formula & system & theory & Born effective charge Z* of Sr (average) [e] & Born effective charge Z* of Zr (average) [e] & Born effective charge Z* of O (average) [e] \\
\hline
polar orthorhombic (Pca21) ZrO2 with Sr on 6.25% of the cation sites and compensating vacancies on 3.12% of the O sites & (111) film at -2% biaxial strain, one quasi-random Zr30Sr2O62 cell & r2SCAN+rVV10 & 2.64 & 5.32 & -2.66 \\